Computed values

Pt6Se5STe6 (P31m) / r2SCAN+D3(BJ) / energy of mixing ΔE_mix (reference states: PtSTe and PtSeTe, both in space group P-3m1) 0.631 meV/atom